Simulation summary

| Compound | System | Method | Remark | Result |
|---|---|---|---|---|
| amorphous InGaZnO4 of low density (4.75 g/cm³) | O vacancy (charge +1; the missing O was bonded to 1 In and 2 Ga; nearest metals In at 1.8 Å, Ga at 1.8 Å, Ga at 2.8 Å, Ga at 3.2 Å and Zn at 3.6 Å) | LAK on r2SCAN geometries | not checked against measurements; a learned potential made the glass; this form is never the stable one in HSE06 | rms width of the whole ESR spectrum from In, Ga and H hyperfine coupling 140.6 mT; rms width of the whole ESR spectrum from In, Ga and H hyperfine coupling with the dominant nucleus omitted 55.1 mT; spin PR (fraction of the ~170-atom supercell) 0.051 |
| amorphous mixed oxide of indium, gallium and zinc in the atomic proportions 4:2:3 | O vacancy (charge +1; the missing O was bonded to 1 In, 1 Ga and 1 Zn; nearest metals Ga at 1.9 Å, Zn at 2.3 Å, In at 2.6 Å, Zn at 3.0 Å and In at 3.5 Å) | DFT-r2SCAN | not checked against measurements; a learned potential made the glass; it may ionize in a larger cell; this form is never the stable one in HSE06 | rms width of the whole ESR spectrum from In, Ga and H hyperfine coupling 113.9 mT; rms width of the whole ESR spectrum from In, Ga and H hyperfine coupling with the dominant nucleus omitted 20.2 mT; spin PR (fraction of the ~170-atom supercell) 0.027 |
| amorphous mixed oxide of indium, gallium and zinc in the atomic proportions 1:3:2 | interstitial H (charge 0; as H on metal; nearest metals Zn at 1.9 Å, In at 2.2 Å, Ga at 2.2 Å, Ga at 3.1 Å and Ga at 3.3 Å) | LAK on r2SCAN geometries | not checked against measurements; a learned potential made the glass; the structure isn't a minimum in HSE06; this form is never the stable one in HSE06 | rms width of the whole ESR spectrum from In, Ga and H hyperfine coupling 27.5 mT; rms width of the whole ESR spectrum from In, Ga and H hyperfine coupling with the dominant nucleus omitted 18.9 mT; spin PR (fraction of the ~170-atom supercell) 0.029 |
| amorphous In-Ga-Zn oxide (In:Ga:Zn = 1:3:6) | O vacancy (charge +1; the missing O was bonded to 2 Ga and 1 Zn; nearest metals Ga at 1.6 Å, Ga at 1.8 Å, Zn at 2.5 Å, Ga at 3.4 Å and Zn at 3.5 Å) | LAK on r2SCAN geometries | not checked against measurements; a learned potential made the glass; this form is never the stable one in HSE06 | rms width of the whole ESR spectrum from In, Ga and H hyperfine coupling 42.7 mT; rms width of the whole ESR spectrum from In, Ga and H hyperfine coupling with the dominant nucleus omitted 19.3 mT; spin PR (fraction of the ~150-atom supercell) 0.061 |